formula	case	functional	remark	result
amorphous Ga-Zn-O with Ga:Zn = 1:5	Zn atom (with a share of the trapped electrons; neighbours O at 1.91, 1.97 and 2.25 Å; nearest metal Zn at 2.49 Å; 4.9 Å from the defect) at interstitial H (charge -1; as a hydroxyl; nearest metals Zn at 2.5 Å, Zn at 2.5 Å, Zn at 2.8 Å, Zn at 2.9 Å and Ga at 3.0 Å)	HSE06 on r2SCAN geometries	such values missed their lab check; a learned potential made the glass; metals trap two of the electrons, and in HSE06 such forms are almost never as stable as charge +1; includes a lasting rearrangement of the glass	quadrupole coupling C_Q of ⁶⁷Zn 33.1 MHz; field-gradient asymmetry η 0.27
amorphous Ga-Zn-O with Ga:Zn = 1:2	Zn atom (bonded to 4 O; 3.33 Å from the defect) at an O vacancy (charge 0; the missing O was bonded to 1 Ga and 2 Zn; nearest metals Ga at 1.5 Å, Zn at 1.5 Å, Zn at 1.9 Å, Ga at 3.0 Å and Zn at 3.3 Å)	HSE06 on r2SCAN geometries	such values missed their lab check; a learned potential made the glass	quadrupole coupling C_Q of ⁶⁷Zn 14.3 MHz